{"compound": "indium gallium oxide (amorphous, 1 In per 2 Ga)", "system": "O atom (bonded to 1 In and 2 Ga; 3.12 Å from the defect) at an O vacancy holding two H (charge +2; as one H on metal and a hydroxyl; the missing O was bonded to 2 In and 1 Ga; nearest metals Ga at 1.9 Å, In at 2.7 Å, Ga at 3.0 Å, Ga at 3.2 Å and In at 3.4 Å)", "method": "HSE06 on r2SCAN geometries", "remark": "such values missed their lab check; a learned potential made the glass", "quadrupole coupling C_Q of ¹⁷O [MHz]": 4.40}
{"compound": "amorphous mixed oxide of indium, gallium and zinc in the atomic proportions 1:4:1", "system": "O atom (bonded to 1 In and 2 Ga at 1.87 to 2.10 Å), no defects, quench #6", "method": "HSE06 on r2SCAN geometries", "remark": "such values missed their lab check; a learned potential made the glass", "quadrupole coupling C_Q of ¹⁷O [MHz]": 6.84}
{"compound": "amorphous In-Ga-Zn oxide (In:Ga:Zn = 3:2:1)", "system": "O atom (bonded to 2 In and 1 Ga at 1.86 to 2.16 Å), defect-free, quenched sample 3", "method": "HSE06 on r2SCAN geometries", "remark": "such values missed their lab check; a learned potential made the glass", "quadrupole coupling C_Q of ¹⁷O [MHz]": 5.24}
{"compound": "amorphous In-Ga-Zn oxide (In:Ga:Zn = 4:1:1)", "system": "O atom (bonded to 1 In and 2 Zn; 2.96 Å from the defect) at an O vacancy holding one H (charge -1; as H on metal; the missing O was bonded to 3 In and 1 Zn; nearest metals In at 1.9 Å, Zn at 2.2 Å, In at 2.3 Å, In at 2.5 Å and Ga at 3.2 Å)", "method": "HSE06 on r2SCAN geometries", "remark": "such values missed their lab check; a learned potential made the glass; it may ionize in a larger cell; metals trap two of the electrons, and in HSE06 such forms are almost never as stable as charge +1", "quadrupole coupling C_Q of ¹⁷O [MHz]": 4.78}
{"compound": "amorphous mixed oxide of indium, gallium and zinc in the atomic proportions 3:1:1", "system": "O atom (bonded to 2 In, 1 Ga and 1 Zn; 3.78 Å from the defect) at an O vacancy with one H 2.8 Å away (charge -1; as H on metal; the missing O was bonded to 3 In; the metals nearest to the vacant site are In at 1.6 Å, In at 1.8 Å, In at 2.3 Å, In at 3.2 Å and Ga at 3.6 Å)", "method": "HSE06 on r2SCAN geometries", "remark": "such values missed their lab check; a learned potential made the glass; it may ionize in a larger cell; metals trap two of the electrons, and in HSE06 such forms are almost never as stable as charge +1", "quadrupole coupling C_Q of ¹⁷O [MHz]": 1.90}
{"compound": "gallium zinc oxide (amorphous, 1 Ga per 1 Zn)", "system": "O atom (bonded to 1 Ga and 2 Zn at 1.83 to 1.90 Å), no defects, quench #3", "method": "r2SCAN", "remark": "such values missed their lab check; a learned potential made the glass; the sign means little, as η is near 1", "quadrupole coupling C_Q of ¹⁷O [MHz]": -4.13, "field-gradient asymmetry η": 0.99}
{"compound": "indium zinc oxide (amorphous, 2 In per 1 Zn)", "system": "O atom (neighbours Zn at 1.92 Å (which has 4 O), Zn at 2.02 Å (4 O), Zn at 2.05 Å (3 O), In at 2.23 Å (5 O); 2.67 Å from the defect) at interstitial H (charge -1; as H on metal; nearest metals Zn at 1.7 Å, In at 2.1 Å, In at 3.0 Å, Zn at 3.3 Å and In at 3.9 Å)", "method": "HSE06 on r2SCAN geometries", "remark": "such values missed their lab check; a learned potential made the glass; usually not the lowest form at this charge", "quadrupole coupling C_Q of ¹⁷O [MHz]": -1.40, "field-gradient asymmetry η": 0.47}
{"compound": "indium gallium oxide (amorphous, 1 In per 5 Ga)", "system": "O atom (bonded to 1 In and 2 Ga at 1.83 to 2.14 Å) (the higher in coupling of 2 such), no defects, quench #5", "method": "HSE06 on r2SCAN geometries", "remark": "such values missed their lab check; a learned potential made the glass", "quadrupole coupling C_Q of ¹⁷O [MHz]": 5.55}
{"compound": "amorphous mixed oxide of indium, gallium and zinc in the atomic proportions 3:1:2", "system": "O atom (bonded to 3 In and 1 Zn; 2.90 Å from the defect) at an O vacancy with one H 4.0 Å away (charge -1; as H on metal; the missing O was bonded to 2 In and 2 Zn; the metals nearest to the vacant site are In at 1.3 Å, In at 1.7 Å, In at 2.8 Å, Zn at 3.8 Å and Ga at 3.8 Å)", "method": "LAK on r2SCAN geometries", "remark": "such values missed their lab check; a learned potential made the glass; metals trap two of the electrons, and in HSE06 such forms are almost never as stable as charge +1; the sign means little, as η is near 1", "quadrupole coupling C_Q of ¹⁷O [MHz]": 3.10}
{"compound": "indium gallium oxide (amorphous, 3 In per 1 Ga)", "system": "O atom (bonded to 3 In and 1 Ga at 1.97 to 2.34 Å), no defects, quench #8", "method": "HSE06 on r2SCAN geometries", "remark": "such values missed their lab check; a learned potential made the glass; the sign means little, as η is near 1", "quadrupole coupling C_Q of ¹⁷O [MHz]": -2.13}
{"compound": "indium zinc oxide (amorphous, 1 In per 2 Zn)", "system": "O atom (bonded to 1 In and 3 Zn; 2.73 Å from the defect) at interstitial H (charge -1; as a hydroxyl; nearest metals Zn at 2.7 Å, In at 2.7 Å, Zn at 2.8 Å, Zn at 3.1 Å and Zn at 3.1 Å)", "method": "LAK on r2SCAN geometries", "remark": "such values missed their lab check; a learned potential made the glass; it may ionize in a larger cell; metals trap two of the electrons, and in HSE06 such forms are almost never as stable as charge +1; includes a lasting rearrangement of the glass", "quadrupole coupling C_Q of ¹⁷O [MHz]": 3.01}
{"compound": "indium gallium oxide (amorphous, 1 In per 1 Ga)", "system": "O atom (bonded to 3 Ga; 3.83 Å from the defect) at an O vacancy holding one H (charge -1; as H on metal; the missing O was bonded to 1 In and 2 Ga; nearest metals Ga at 2.0 Å, Ga at 2.2 Å, In at 2.3 Å, In at 2.8 Å and In at 3.5 Å)", "method": "HSE06 on r2SCAN geometries", "remark": "such values missed their lab check; a learned potential made the glass; metals trap two of the electrons, and in HSE06 such forms are almost never as stable as charge +1; includes a lasting rearrangement of the glass", "quadrupole coupling C_Q of ¹⁷O [MHz]": 4.26}